First-principles data

crystal & functional & remark & thermodynamic threshold energy at 0 K [eV] \\
\hline
gas-phase dissociative electron attachment e⁻ + MoEtCl4 → MoEtCl3 + Cl⁻ & B2GP-PLYP-D3(BJ)//ωB97X-D3(BJ) & not checked against measurements & -1.24 \\
gas-phase dissociative electron attachment e⁻ + InF3(PMe3) → InF2(PMe3) + F⁻ & B2GP-PLYP-D3(BJ)//ωB97X-D3(BJ) & not checked against measurements & 1.48 \\
the gas-phase ion-pair formation e⁻ + HfMeCl3 → HfMeCl2⁺ + Cl⁻ + e⁻ & B2GP-PLYP-D3(BJ)//ωB97X-D3(BJ) & not checked against measurements & 9.18 \\
the gas-phase dissociative ionization e⁻ + BH2(PH3) → BH2⁺ + PH3 + 2 e⁻ & B2GP-PLYP-D3(BJ)//ωB97X-D3(BJ) & not checked against measurements & 9.68 \\
gas-phase dissociative ionization e⁻ + Zr(CH2tBu)Cl3 → Zr(CH2tBu)Cl2 + Cl⁺ + 2 e⁻ & r2SCAN-D4//ωB97X-D3(BJ) & not checked against measurements & 18.16 \\
gas-phase ion-pair formation e⁻ + Ni(EtCp)(OH) → Ni(EtCp)⁺ + OH⁻ + e⁻ & ωB97M-V//ωB97X-D3(BJ) & not checked against measurements; a ground state's spin is unsure & 9.00 \\
gas-phase dissociative ionization e⁻ + GaCl3(OMe2) → GaCl3 + Me2O⁺ + 2 e⁻ & ωB97M-V//ωB97X-D3(BJ) & not checked against measurements & 10.79 \\
gas-phase EI fragmentation MoF(NH2) + e⁻ → [Mo(NH2)]⁺ + F + 2e⁻ & ωB97M-V//ωB97X-D3(BJ) & not checked against measurements & 12.33 \\